Computed values

Formula, Space group, Theory, Formation energy [eV atom⁻¹]
trigonal B4Al2PSb5, P3m1, PET-OMAD-S (machine-learned potential), 0.22